Calculated properties

a-Si3N4 (4.3 F nm⁻², 4.3 NH nm⁻²), etch step H(g) → H (on the site's neighbour N), with the surface's Si-N parted (the first reaction of H• near the Si-N back bond of (*N)2SiF2; once the site has reacted with 1 HF), near the site: one N that starts bonded to Si at 1.72, Si at 1.74 and Si at 1.77 Å, 1.16 nm² cell / HSE06-D3(BJ)//r2SCAN+rVV10 (remark: one patch of a glass that a learned potential made; one site of one small amorphous model; the surface is metastable, as it has a lower form) / calculated band gap of the thin slab before the reaction step, including surface states 5.05 eV / E_HOMO − E_vac of the slab before reaction -6.97 eV / slab conduction band minimum (CBM) including surface states, relative to vacuum, before reaction -1.92 eV / calculated energy gap Eg of the thin slab with its surface states at the transition state 2.06 eV
α-cristobalite SiO2(101) slab with 4.9 single Si–OH groups per square nanometer of surface, reaction O-BH2* + H2O → O-BH(OH)* + H2 (co-reactant's ligand exchange; following O-H* + BH3 → O-BH2* + H2; the grafted B is bonded to one O of the surface), computational cell spanning 1.63 nm^2 / HSE06-D3(BJ)//r2SCAN+rVV10 / calculated thin-slab band gap including surface states before the reaction 7.10 eV / E_HOMO − E_vac of the slab before the reaction step -8.51 eV / lowest unoccupied orbital energy of the unreacted slab on the vacuum scale -1.41 eV / calculated band gap Eg of the thin slab with surface states at the transition-state geometry 6.42 eV / calculated final-state band gap Eg of the thin slab (with surface states, without any gas-phase product) 7.64 eV / highest occupied level of the slab relative to the vacuum level after the reaction and removal of any gaseous product -8.66 eV